r²SCAN run on low-density amorphous structure of InGaZnO4 at 5.53 grams per cubic centimetre, Ga atom (bonded to 4 O; 2.50 Å from the defect) at an O vacancy (charge 0; the missing O was bonded to 1 In and 2 Ga; nearest metals Ga at 1.5 Å, In at 1.7 Å, Ga at 2.5 Å, Zn at 3.3 Å and In at 3.4 Å) (remark: such values missed their lab check; a learned potential made the glass) finished: ⁷¹Ga QCC (C_Q) = -22.5 MHz, quadrupolar asymmetry parameter η_Q = 0.73
rev-vdW-DF2//r²SCAN+rVV10 run on (2×1)-reconstructed Si(100) surface with each dimer atom capped by a single H, etch step (*Si)2(*SiH)SiF + HF(g) + H2O(g) → (*Si)(*SiH)SiF2 + *SiH + H2O(g) (HF breaking the Si-Si back bond, with H2O as the proton's relay; biaxially strained by +2%), 1.23 nm² cell (remark: r2SCAN+rVV10 missed its lab check on barriers; a higher saddle may lie on the way; the saddle covers only part of the step) finished: ΔE‡ relative to the adsorbed reactants = 1.20 eV, transition-state energy minus the sum of the isolated reactant energies = 0.31 eV, reverse barrier from the adsorbed products = 1.47 eV
HSE06 on r²SCAN+rVV10 geometries run on Mn-doped monoclinic Hf0.5Zr0.5O2 (P21/c) with Mn on 6.25% of cation sites and charge-compensating vacancies on 3.12% of O sites, stress-free, one quasi-random Hf15Zr15Mn2O62 cell (remark: not checked against measurements) finished: total energy difference with respect to the polar Pca2_1 polymorph = -64.6 meV per formula unit
r²SCAN run on single interstitial Al atom in a-WN, relaxed from the largest voids, mean over sites (remark: this method missed its lab check; a learned potential made the glass; other atoms move most in some hops; some hops don't start from their lowest state; single hops understate the barrier to diffusion) finished: energy barrier of the most facile single hop = 1.46 eV, E_sol at the TS of the minimum-barrier hop (vs. bulk Al) = 0.67 eV
ωB97M-V/SMD//B3LYP-D4 with no outer waters run on conversion of [VO2(H2O)4]⁺ plus C2H2O4 to [VO(C2HO4)(OH)(H2O)2]⁺ plus 2 H2O in aqueous medium, ligand, in any protonation state: oxalate (remark: not checked against measurements, and ωB97M-V/SMD's mean absolute error on binding constants is 8.1 log units) finished: log K value for the reaction at 25 °C = -1.4, Δ_rG° at 25 °C = 8.0 kJ mol⁻¹
r²SCAN run on monoclinic HfO2, vacant O site neighboring a H interstitial (Va_O–H_i), in its lowest form at each charge (remark: not checked against measurements) finished: V_rel (q = -1, E_F = VBM) = 1.6 Å³, relaxation volume (charge state -1, electron reservoir at the CBM) = 0.8 Å³, formation energy shift per percent of tensile biaxial (001) strain, q = -1, at E_F = E_V = -56 meV/%, dE^f/dε under [100] uniaxial tension, charge state -1, E_F = E_V = -76 meV/%
RPBE//rev-vdW-DF2 run on CuAl [C2/m], (100) surface, outer planes as cut: Al/Al/Cu/AlCu at depths of 0.0/0.3/0.5/1.5 Å, axes: 12.1 × 4.1 × 6.9 Å (remark: not checked against measurements) finished: surface energy per unit area (at mid-range chemical potentials) = 1.4 J/m2
transition-state theory on ωB97M-V//r²SCAN+rVV10 run on amorphous SiO2 with 4.1 OH/nm², reaction O-H* + WF6 → O-WF5* + HF at a full inhibitor layer of (dimethylamino)trimethylsilane (bound by SiMe3(NMe2) + H* → SiC3H9* + C2H7N; 2.8 per nm²), 1.45 nm² cell, gas at 10 Pa (remark: not checked against measurements; one patch of a glass that a learned potential made; the slab has a lower form; with estimated vibrations) finished: log10 of the forward rate constant from the adsorbed state (s⁻¹) at 400 °C = -2.7